Calculated properties

Within DFT-r2SCAN, Mn2TiNa2As2O2 (space group #139) is found to have a magnetic moment per atom of 0.00 Bohr magnetons per atom. Ba3O2Te (space group #139) was studied in DFT-r2SCAN, where its magnetic moment per atom equals 0.00 Bohr magnetons per atom. Co2Rh2Be3Si (space group P-4m2) was studied in DFT-r2SCAN, where its magnetic moment per atom equals 0.00 Bohr magnetons per atom. BeKAs (space group #62) was studied in DFT-r2SCAN, where its magnetic moment per atom equals 0.00 Bohr magnetons per atom. InSc2SbTe2 (space group #115) was studied in DFT-PBEsol, where its magnetic moment per atom equals 0.00 Bohr magnetons per atom. SnTi2O (space group #194) was studied in DFT-r2SCAN, where its magnetic moment per atom equals 0.00 Bohr magnetons per atom. Within DFT-r2SCAN, AlReHf2 (space group #225) is found to have a magnetic moment per atom of 0.00 Bohr magnetons per atom. Ta3N (space group #15) was studied in DFT-r2SCAN, where its magnetic moment per atom equals 0.00 Bohr magnetons per atom. Fe2LaRaO5 (space group #123) was studied in DFT-r2SCAN, where its magnetic moment per atom equals 0.00 Bohr magnetons per atom. Within DFT-r2SCAN, NiCo3 (space group #51) is found to have a magnetic moment per atom of 1.51 Bohr magnetons per atom. Within DFT-r2SCAN, BeSrSiO4 (space group #91) is found to have a magnetic moment per atom of 0.00 Bohr magnetons per atom. Within DFT-r2SCAN, Tl2Ge2O7 (space group #74) is found to have a magnetic moment per atom of 0.00 Bohr magnetons per atom. Within DFT-r2SCAN, La2Th2O7 (space group R-3m) is found to have a magnetic moment per atom of 0.00 Bohr magnetons per atom. WTa3 (space group #71) was studied in DFT-r2SCAN, where its magnetic moment per atom equals 0.00 Bohr magnetons per atom. Within DFT-r2SCAN, InZnMgBiO6 (space group #33) is found to have a magnetic moment per atom of 0.00 Bohr magnetons per atom. lanthanum nickel carbide (space group #38) was studied in DFT-r2SCAN, where its magnetic moment per atom equals 0.00 Bohr magnetons per atom. Sc4ZnN3 (space group #194) was studied in DFT-r2SCAN, where its magnetic moment per atom equals 0.04 Bohr magnetons per atom. Cr4V2Ta3 (space group #74) was studied in DFT-PBEsol, where its magnetic moment per atom equals 0.00 Bohr magnetons per atom. ZrTaN2 (space group P63/mmc) was studied in DFT-r2SCAN, where its magnetic moment per atom equals 0.00 Bohr magnetons per atom. Ir2Si (space group P-62m) was studied in DFT-r2SCAN, where its magnetic moment per atom equals 0.00 Bohr magnetons per atom. Co8N (space group #225) was studied in DFT-r2SCAN, where its magnetic moment per atom equals 1.49 Bohr magnetons per atom. AlPtHf6Sb (space group #174) was studied in DFT-r2SCAN, where its magnetic moment per atom equals 0.00 Bohr magnetons per atom. WNb2B2 (space group #127) was studied in DFT-r2SCAN, where its magnetic moment per atom equals 0.00 Bohr magnetons per atom. calcium nitride hydride (space group #227) was studied in DFT-r2SCAN, where its magnetic moment per atom equals 0.00 Bohr magnetons per atom. Within DFT-r2SCAN, ZrWNi6 (space group P-6m2) is found to have a magnetic moment per atom of 0.00 Bohr magnetons per atom. InAl3N4 (space group Pmn21) was studied in r2SCAN+rVV10, where its magnetic moment per atom equals 0.00 Bohr magnetons per atom. Be2Fe6H (space group #225) was studied in DFT-r2SCAN, where its magnetic moment per atom equals 1.63 Bohr magnetons per atom. Within DFT-r2SCAN, Rh4WMgY3 (space group #107) is found to have a magnetic moment per atom of 0.00 Bohr magnetons per atom. Within DFT-r2SCAN, Ni2DySi (space group #62) (remark: 4f moments left out) is found to have a magnetic moment per atom of 0.00 Bohr magnetons per atom. V3MgO4 (space group #12) was studied in DFT-r2SCAN, where its magnetic moment per atom equals 0.00 Bohr magnetons per atom. GaHf2N (space group #194) was studied in DFT-r2SCAN, where its magnetic moment per atom equals 0.00 Bohr magnetons per atom. ZnOsHf2 (space group #123) was studied in DFT-r2SCAN, where its magnetic moment per atom equals 0.00 Bohr magnetons per atom.